Computed values

monoclinic ZrSi₂O₆ in C2/c, monoclinic, absolute temperature 600 K by r²SCAN → 50% quantile of the κL-weighted phonon frequency distribution 77 cm-1, 90% quantile of the κL-weighted phonon frequency distribution 434 cm-1
orthorhombic LaYSe₃ in Pnma, orthorhombic, absolute temperature 300 K by r2SCAN+rVV10 → 50% quantile of the κL-weighted phonon frequency distribution 53 cm-1, 90% quantile of the κL-weighted phonon frequency distribution 126 cm-1
LaFe2SnO6 in P1, at 600 K by r2SCAN+U → 50% quantile of the κL-weighted phonon frequency distribution 48 cm-1, 90% quantile of the κL-weighted phonon frequency distribution 175 cm-1
monoclinic Ca₂InOsO₆ in P2₁/c, monoclinic, absolute temperature 300 K by r²SCAN → 50% quantile of the κL-weighted phonon frequency distribution 67 cm-1, 90% quantile of the κL-weighted phonon frequency distribution 193 cm-1
monoclinic Nb₂NiSe₂S₄ in C2/m, monoclinic, absolute temperature 600 K by r2SCAN+rVV10 → 50% quantile of the κL-weighted phonon frequency distribution 55 cm-1, 90% quantile of the κL-weighted phonon frequency distribution 163 cm-1
tetragonal Sr₄SnSe₅ in I4, tetragonal, absolute temperature 300 K by r2SCAN+rVV10 → 50% quantile of the κL-weighted phonon frequency distribution 43 cm-1, 90% quantile of the κL-weighted phonon frequency distribution 118 cm-1
monoclinic CrV₂S₆ in P2/c, monoclinic, absolute temperature 600 K by r2SCAN+rVV10 → 50% quantile of the κL-weighted phonon frequency distribution 44 cm-1, 90% quantile of the κL-weighted phonon frequency distribution 100 cm-1
TiMnCoSi in F-43m, at 300 K by r²SCAN → 50% quantile of the κL-weighted phonon frequency distribution 193 cm-1, 90% quantile of the κL-weighted phonon frequency distribution 301 cm-1
TaW in Fd-3m, at 600 K by r²SCAN → 50% quantile of the κL-weighted phonon frequency distribution 112 cm-1, 90% quantile of the κL-weighted phonon frequency distribution 161 cm-1
monoclinic Ag₂CuMnO₄ in P2/m, monoclinic, absolute temperature 300 K by r2SCAN+U → 50% quantile of the κL-weighted phonon frequency distribution 92 cm-1, 90% quantile of the κL-weighted phonon frequency distribution 257 cm-1
trigonal Mg₂In₂Se₅ in P-3m1, trigonal, absolute temperature 300 K by r2SCAN+rVV10 → 50% quantile of the κL-weighted phonon frequency distribution 46 cm-1, 90% quantile of the κL-weighted phonon frequency distribution 83 cm-1
monoclinic MnRhTiSe₄ in Cm, monoclinic, absolute temperature 300 K by r²SCAN → 50% quantile of the κL-weighted phonon frequency distribution 48 cm-1, 90% quantile of the κL-weighted phonon frequency distribution 113 cm-1
tetragonal RbPrTe₄ in P4/nbm, tetragonal, absolute temperature 300 K by r2SCAN+rVV10 → 50% quantile of the κL-weighted phonon frequency distribution 32 cm-1, 90% quantile of the κL-weighted phonon frequency distribution 71 cm-1
orthorhombic Ca₂MnGaO₅ in Pnma, orthorhombic, absolute temperature 600 K by r2SCAN+U → 50% quantile of the κL-weighted phonon frequency distribution 76 cm-1, 90% quantile of the κL-weighted phonon frequency distribution 365 cm-1
Tb3Au3Sb4 in I-43d, at 300 K by r²SCAN → 50% quantile of the κL-weighted phonon frequency distribution 25 cm-1, 90% quantile of the κL-weighted phonon frequency distribution 67 cm-1
LiNbO3-type lithium metatantalate, absolute temperature 300 K by r²SCAN → 50% quantile of the κL-weighted phonon frequency distribution 80 cm-1, 90% quantile of the κL-weighted phonon frequency distribution 162 cm-1
orthorhombic Ca₂CuAlO₅ in Ima2, orthorhombic, absolute temperature 600 K by r²SCAN → 50% quantile of the κL-weighted phonon frequency distribution 79 cm-1, 90% quantile of the κL-weighted phonon frequency distribution 424 cm-1
Mg2VF6 in P42/mnm, at 300 K by r2SCAN+U → 50% quantile of the κL-weighted phonon frequency distribution 108 cm-1, 90% quantile of the κL-weighted phonon frequency distribution 253 cm-1
tetragonal Zn₂OS in I-42d, tetragonal, absolute temperature 300 K by r²SCAN → 50% quantile of the κL-weighted phonon frequency distribution 54 cm-1, 90% quantile of the κL-weighted phonon frequency distribution 106 cm-1
orthorhombic Sr₂ZnP₂ in Ibam, orthorhombic, absolute temperature 300 K by r2SCAN+rVV10 → 50% quantile of the κL-weighted phonon frequency distribution 45 cm-1, 90% quantile of the κL-weighted phonon frequency distribution 121 cm-1
orthorhombic praseodymium orthoborate in Pnma, orthorhombic, absolute temperature 300 K by r²SCAN → 50% quantile of the κL-weighted phonon frequency distribution 68 cm-1, 90% quantile of the κL-weighted phonon frequency distribution 230 cm-1
Ba3In2P4 in Pnnm, at 300 K by r2SCAN+rVV10 → 50% quantile of the κL-weighted phonon frequency distribution 38 cm-1, 90% quantile of the κL-weighted phonon frequency distribution 90 cm-1
rhombohedral zirconium nitride iodide in R-3m, rhombohedral, absolute temperature 300 K by r2SCAN+rVV10 → 50% quantile of the κL-weighted phonon frequency distribution 59 cm-1, 90% quantile of the κL-weighted phonon frequency distribution 140 cm-1
groatite (NaCaMn₂(HPO₄)₂(PO₄)), absolute temperature 600 K by r2SCAN+U → 50% quantile of the κL-weighted phonon frequency distribution 61 cm-1, 90% quantile of the κL-weighted phonon frequency distribution 234 cm-1